Calculated properties

[ωB97M-V//ωB97X-D3(BJ)] gaseous Si(tBu)F3, name: (tert-butyl)trifluorosilane (remark: the ion is at best metastable; a dipole-bound anion wouldn't show in this basis): adiabatic electron affinity (EA_a) = -0.87 eV
[B2GP-PLYP-D3(BJ)//ωB97X-D3(BJ)] gaseous Al(O2CH)3, name: tris(formato)aluminium (remark: not checked against measurements; the ion is at best metastable): EA_ad (rearranged anion structure) = -0.03 eV, E(neutral) − E(anion) at the rearranged anion geometry = 2.47 eV
[r2SCAN-D4//ωB97X-D3(BJ)] gaseous C2F5CH=CH2, name: 3,3,4,4,4-pentafluoro-1-butene (remark: not checked against measurements; the ion is at best metastable; a dipole-bound anion wouldn't show in this basis): adiabatic electron affinity (anion optimises to a greatly stretched structure) = 0.19 eV
[ωB97M-V//ωB97X-D3(BJ)] gaseous GeCl(NMe3), name: chloro(trimethylamine)germanium (remark: not checked against measurements): electron affinity (adiabatic, anion in loosely held pieces) = 0.42 eV
[ωB97M-V//ωB97X-D3(BJ)] gaseous C8H11 (SMILES C[C](C)C1=CC=CC1) (remark: not checked against measurements): adiabatic electron affinity (EA_a) = 0.42 eV
[ωB97M-V//ωB97X-D3(BJ)] gaseous CH3CH2CH2CH2NH (remark: not checked against measurements): adiabatic electron affinity (EA_a) = 0.61 eV
[PBE0-D3(BJ)//ωB97X-D3(BJ)] gaseous NEt2, name: diethylaminyl radical (remark: this method's mean absolute error is over its lab check's limit): adiabatic electron affinity (EA_a) = 0.58 eV
[ωB97M-V//ωB97X-D3(BJ)] gaseous Cl, name: chlorine atom (remark: not checked against measurements): adiabatic electron affinity (EA_a) = 3.59 eV
[ωB97M-V//ωB97X-D3(BJ)] gaseous SiF3(NH2), name: aminotrifluorosilane (remark: not checked against measurements; the ion is at best metastable; a dipole-bound anion wouldn't show in this basis): adiabatic electron affinity (EA_a) = -0.84 eV
[PBE0-D3(BJ)//ωB97X-D3(BJ)] gaseous MeCp, name: methylcyclopentadienyl radical (remark: this method's mean absolute error is over its lab check's limit): adiabatic electron affinity (EA_a) = 1.55 eV
[PBE0-D3(BJ)//ωB97X-D3(BJ)] gaseous SiHMe2Cl, name: chlorodimethylsilane (remark: this method's mean absolute error is over its lab check's limit; the ion is at best metastable): adiabatic electron affinity (EA_a) = -0.67 eV
[PBE0-D3(BJ)//ωB97X-D3(BJ)] gaseous Zr(NH2)3(NMe2), name: triamido(dimethylamido)zirconium (remark: not checked against measurements; more diffuse functions might bind the anion more; the ion is at best metastable): adiabatic electron affinity (EA_a) = -0.51 eV, vertical detachment energy (VDE) of the anion = 0.20 eV